formula  symmetry  system  method  remark  result  expt.
SnInLaCa  Amm2  -  HSE06  -  enthalpy of formation -0.73 eV atom⁻¹  -
W<sub>8</sub>V<sub>3</sub>Ti  P-4m2  -  PET-OMat-S (machine-learned potential)  -  enthalpy of formation 0.34 eV atom⁻¹  -
NaAu5Zn  I-4m2  on the lattice of SrAu5Zn  r2SCAN  -  reflectance at 589 nm 70.60 %; index of refraction n for 589 nm light 1.837; imaginary refractive index (589 nm) 4.116; index of refraction n for 193 nm light 1.018; imaginary refractive index (193 nm) 1.359  -
Ga<sub>2</sub>Fe<sub>2</sub>O<sub>5</sub>  P-3m1  -  PBEsol+SOC  -  electronic DOS in a window of about ±0.2 eV centered on the Fermi energy 0.338 states/eV per atom; largest local spin magnetic moment μ<sub>spin</sub> 3.653 Bohr magnetons; maximum absolute local orbital moment 0.054 Bohr magnetons  -
HgPtVLi  F-43m  -  optB88-vdW  -  stiffness matrix element C44 49.06 GPa; Poisson's ratio from the Hill-averaged bulk and shear moduli 0.410; polycrystalline longitudinal sound velocity 3.702 km s⁻¹; polycrystalline transverse sound velocity 1.448 km s⁻¹; Debye temperature from elastic wave velocities 195.2 K  -
Ni<sub>4</sub>FeMn<sub>3</sub>  P4/mmm  -  PBEsol  doubtful  magnetocrystalline anisotropy per atom (positive favours an easy axis over an easy plane) 0.000 meV/atom; magneto-crystalline anisotropy energy (MAE) per volume (positive values favour an easy axis) 0.000 MJ/m³  -
Bi2OS2  P4/nmm  -  vdW-DF-C09  -  B<sub>0</sub> 70 GPa  -
Co<sub>6</sub>FeGe  P-6m2  -  LDA  -  enthalpy of formation -0.05 eV atom⁻¹  -
AuLa<sub>3</sub>O<sub>6</sub>  P2/m  -  HSE06  -  calculated minimum vertical band gap 3.317 eV  -
Pb<sub>5</sub>In<sub>7</sub>  Pmm2  +2.25% biaxial strain in the (001) plane  HISS  -  calculated energy gap 0.00 eV  -
LaAsSb  P4/nmm  -  LDA  doubtful: it includes the strain energy of another functional's geometry  enthalpy of formation -0.93 eV atom⁻¹  -
MgGeP<sub>2</sub>  I-42d  -  SCAN  -  calculated minimum vertical band gap 1.726 eV  MgGeP2 (sphalerite, F-43m): band gap = 2.0 eV
HgCdSe<sub>2</sub>  P4/mmm  at 0.5 GPa  r2SCAN  -  calculated energy gap 0.00 eV  -
Ga<sub>2</sub>In  I4/mmm  -  BEEF-vdW  -  V/N 22.7 Å3/atom  -
In3AsSb2  P-3m1  +1.6% uniaxial strain along [0001]  OFR2  -  electronic DOS in a window of about ±0.4 eV centered on the Fermi energy 0.529 states/eV per atom  -
β-MoGe<sub>2</sub>  -  +2.4% biaxial strain in the (100) plane  GW (G0W0 from PBEsol)  -  electronic DOS in a window of about ±0.2 eV centered on the Fermi energy 0.297 states/eV per atom; mean carrier speed at the Fermi energy 4.411 10⁵ m/s  -
MoY<sub>3</sub>O<sub>6</sub>  R-3  +3% biaxial strain in the (10-10) plane, other dimensions held  r2SCAN  doubtful: a missing or small moment may come from starting with too little spin, or none  mean distance to the closest neighbouring atom 2.158 angstrom; shortest bond length from Mo to its first coordination sphere 1.957 angstrom; distance from Mo to its farthest first-shell neighbor 2.230 angstrom  -
CoNbTaTi  F-43m  -  HSE06  doubtful: a missing or small moment may come from starting with too little spin, or none  stiffness matrix element C44 48.22 GPa  -
Ta<sub>5</sub>Te<sub>2</sub>  I4/mmm  -  r2SCAN+rVV10  -  electronic DOS in a window of about ±0.2 eV centered on the Fermi energy 0.616 states/eV per atom  -
C<sub>2</sub>H<sub>9</sub>N<sub>11</sub>O<sub>8</sub>  C2/c  at 1.5 GPa  LDA  doubtful  electron effective mass 5.33 m_e  -
SnSc<sub>2</sub>MgO<sub>6</sub>  P-6m2  -  r2SCAN  -  calculated energy gap 1.65 eV  -
Zn<sub>3</sub>PbSe<sub>3</sub>Te  Imm2  on the lattice of CdZn3Se3Te  PBEsol  -  calculated energy gap 0.00 eV  -
cubic perovskite NbSrO<sub>3</sub>  Pm-3m  at 10 GPa  HSE06  -  electronic DOS in a window of about ±0.2 eV centered on the Fermi energy 0.161 states/eV per atom  -
Cd4AgAl3  P4/mmm  -  r2SCAN  -  calculated energy gap 0.00 eV  -